1. second transition state in the aqueous cleavage of the Si-N bond of Si(OH)3-N(SiH3)2 (a cluster model of silicon nitride) by acetic acid, 3 further explicit waters, etchant at 1 mol/L, associative path; at this point: Si-N breaks: B3LYP-D4/C-PCM Si–N distance to the leaving group 2.435 Å, unsigned wavenumber of the imaginary mode 188 cm^-1
2. a-SiO₂ (4.1 OH/nm²), band of the bend of OH bonded to Si (mixed with the motion of the slab's own bonds; Si-O stretch of OH bonded to Si; the 2nd highest in wavenumber of 3 such; one mode per cell) at the reacting site before the step O-H* + SiMe2(NMe2)2 → O-SiMe(NMe2)2* + CH4, 1.5 nm² cell: r2SCAN+rVV10 (remark: not checked against measurements; one small patch, and a learned potential made the glass; less sure, as it couples to atoms that were held) IR intensity per cell with the field normal to the surface 62 km/mol
3. monoclinic O₂Zr, iridium replacing zirconium, charge -3, atom: O with 1 Ir at 2.07 Å and 3 Zr at 2.11 to 2.25 Å, 2.1 Å from the defect: r2SCAN ΔSCF (remark: such values missed their lab check) O 1s core-level shift relative to the same site in the perfect crystal -0.53 eV, O 1s BE shift referenced to the mean over O sites in the pristine host -0.31 eV, initial-state O 1s binding-energy shift with respect to the corresponding site in the pristine crystal -0.42 eV, core-hole screening component of the oxygen 1s XPS chemical shift vs. the same crystallographic site in the defect-free crystal -0.11 eV
4. hydroxylated (1̄11) facet of m-HfO₂ bearing 2.3 terminal and 2.3 bridging OH groups plus 2.3 adsorbed H₂O per nm², surface Hf atom (bonded to 7 O; 2.0 Å below the adsorbate-free surface's top heavy atom) beside intact adsorbed Hf(NEtMe)4, coverage 0.76 per nm²: r2SCAN on r2SCAN+rVV10 geometries (remark: at best metastable, as a reacted form is lower; a bond of the surface opens) Bader charge on Hf in the ground state 2.67 e, final-state partial charge on Hf from Bader analysis, including the charge of the core hole 2.82 e
5. single Pd adatom on clean NiAl(110), unreacted with the surface: RPBE (remark: the same calculation in r2SCAN+rVV10 missed its lab check) energy required to remove the adatom from the surface to vacuum as a free atom 3.19 eV
6. interfacial Si vacancy (V_Si) at SiO₂/Si(001), model 3, 0.5 Å into the Si from interface 1, at a site bonded to 4 Si: HISS (remark: one site in one model; one charge is only metastable; includes a wider rearrangement of the stack; the same calculation in HSE06 missed its lab check) E(0/-1) − E_V, with E_V of Si 2.21 eV
7. amorphous In-Ga-Zn oxide (In:Ga:Zn = 3:2:1), O atom (bonded to 1 In and 3 Ga; to 1 In and 2 Ga without the defect; 3.87 Å from the defect) at interstitial H (charge -1; as H on metal; nearest metals In at 1.8 Å, Ga at 2.0 Å, Zn at 2.0 Å, Ga at 2.8 Å and Ga at 3.1 Å): DFT (r2SCAN) (remark: not checked against measurements; a learned potential made the glass; usually not the lowest form at this charge; without the cell's charged background, about 0.2 eV higher per unit of positive charge; with the core hole its sign may differ) O 1s BE shift (initial state only) vs. mean O BE of the defect-free film 0.68 eV, initial-state chemical shift of the O 1s XPS binding energy from the same atom's defect-free value 0.55 eV
8. amorphous Ga2O3, Ga atom (bonded to 5 O; to 4 O without the defect; 3.93 Å from the defect) at an O vacancy (charge +2; the missing O was bonded to 3 Ga; nearest metals Ga at 1.9 Å, Ga at 2.1 Å, Ga at 2.4 Å, Ga at 3.5 Å and Ga at 3.5 Å): LAK on r2SCAN geometries (remark: such values missed their lab check; a learned potential made the glass) ⁷¹Ga quadrupole coupling C_Q (eQV_zz/h) 8.3 MHz
9. OH/H-terminated Ge(100)-(2×1) (one of each per dimer, all OH on one side of the row), etch step (*Ge)2(*GeH)Ge(OH) + H2O(g) → (*Ge)2Ge(OH)2 + *GeH2 (H2O breaking the Ge-Ge dimer bond), at the Ge that starts bonded to O at 1.80, Ge at 2.44, Ge at 2.45 and Ge at 2.51 Å, whose 2.51 Å bond breaks, 1.28 nm² cell: r2SCAN+rVV10 (remark: its k-points omit Γ, so the gap may be too wide) E_HOMO (slab, before reaction, vs. vacuum) -5.08 eV, E_LUMO − E_vac of the slab before reaction -3.68 eV
10. clean Ru(0001), band of the rock of CH3 bonded to Si (mixed with the rock of CH3 bonded to Ru and Si; the lower in wavenumber of 2 such; one mode per cell) at the reacting site before the step SiMe3* → SiMe2* + Me* (earlier: SiMe3(NMe2) dissociates at its bond to NMe2), 1.0 nm² cell: DFT-PBEsol (remark: not checked against measurements) IR intensity per cell with the field normal to the surface 1.2 km/mol
11. As-vacancy defect near the interface between Al₂O₃ and In₀.₅Ga₀.₅As(110), 7.1 Å into the In0.5Ga0.5As from interface 1, the upper (110) face of In0.5Ga0.5As against Al2O3, at a site bonded to 2 Ga + 2 In: hybrid DFT (HSE06) (remark: one site in one model) M_tot (spin) for charge state -1 0.00 μ_B, shortest Ga-In distance across the vacancy in charge state -1 2.90 Å
12. wurtzite ZnO (space group P63mc), Pt on Zn's site, charge -1, spin 1/2, about Cs symmetry, nucleus: Zn with 4 O at 1.98 to 1.99 Å, 2.85 Å from the atom with the most spin, mean of 2 alike: PBEsol on HSE06 geometries (remark: the sign means little, as η is near 1) ⁶⁷Zn quadrupolar coupling constant C_Q 6.04 MHz